[DD-PBE0] interstitial H in amorphous In-Ga-Zn-O with an In:Ga:Zn atomic ratio of 4:2:3, 168-atom supercell, sample 4 (remark: a learned potential made the glass; the activation energy is too high, to judge by measurements): long-range migration barrier from the lowest-energy site, charge state +1 = 1.76 eV
[r²SCAN] monoclinic HfO2 (space group #14), Rh-on-Hf substitution (Rh_Hf), total magnetic moment 0 μB for q = -3 and 1 μB for q = -4, metastable configuration at q = -3 (remark: a lower electronic state was found; one charge is never the lowest (negative U); such energies were too low in their lab check): vertical optical ionization energy, electron to the conduction band, initial charge state -4 = 2.01 eV
[GGA-PBEsol] Cu_5 cluster on the clean AlN(10-10) surface, lowest-energy isomer identified, without surface reaction (remark: the same calculation in r2SCAN+rVV10 missed its lab check): energy gain per atom on clustering of isolated adatoms (positive if clustering is favourable) = 0.82 eV, binding energy of one atom to the rest of the adsorbed cluster, relative to an isolated adatom (positive if bound) = 1.23 eV, formation energy per atom relative to the bulk metal = 0.86 eV, E_b/n relative to isolated gas-phase atoms (positive = bound) = 3.21 eV, fragmentation energy into adsorbed clusters of 3 and 2 atoms = 1.08 eV
[rev-vdW-DF2] the reaction SiHBr* → SiH* + Br* on Mo/Si-terminated tetragonal MoSi2(110): TS Si···Br distance (bond cleavage) = 2.76 Å, modulus of the imaginary harmonic frequency of the transition structure on a rigid slab = 51 cm⁻¹, net atomic Bader charges summed over the adsorbate in the transition state = -0.38 e, E_ZPE(TS) − E_ZPE(IS) = -0.01 eV
[ωB97M-V with measured sublimation enthalpies] the reaction MoOCl4(g) + Si2H6(g) → Mo(s) + 2 SiCl2(g) + 3 H2(g) + 1/2 O2(g) (remark: this method missed its lab check): reaction enthalpy at 298 K = 0.72 eV
[scalar-relativistic r2SCAN] neutral Y atom interacting with a neutral Hf atom in vacuum, Hf → Y (at rest), vs. E_lab, classical scattering on the repulsive part of V(r), lowest state found (remark: not checked against measurements): cross-section for nuclear stopping at an energy of 301 eV = 664 eV Å², cross-section for nuclear stopping at an energy of 902 eV = 1290 eV Å², cross-section for nuclear stopping at an energy of 3008 eV = 2440 eV Å², cross-section for nuclear stopping at an energy of 9023 eV = 4080 eV Å²
[r²SCAN] Ga2O3 (amorphous), O atom (bonded to 3 Ga; 2.69 Å from the defect) at an O vacancy holding two H (charge 0; as two H on metals; the missing O was bonded to 3 Ga; nearest metals Ga at 1.8 Å, Ga at 1.8 Å, Ga at 2.5 Å, Ga at 3.1 Å and Ga at 3.5 Å) (remark: such values missed their lab check; a learned potential made the glass): ¹⁷O NMR quadrupolar coupling parameter C_Q = 5.32 MHz, quadrupolar asymmetry = 0.54
[harmonic transition-state theory on r2SCAN+rVV10//rev-vdW-DF2] dissociation of adsorbed C2H5 into adsorbed C2H4 and an adsorbed H atom on Si-terminated MnP-type RhSi(011) (axes b < a < c) (remark: the same calculation in rev-vdW-DF2 missed its lab check on barriers): log10 k_f(200 °C) in s⁻¹ = -0.6, log10 k_f(300 °C) in s⁻¹ = 1.7, log10 k_f(400 °C) in s⁻¹ = 3.3, lg(k_rev/s⁻¹) at 300 °C, site-normalised, unit coverages = 7.1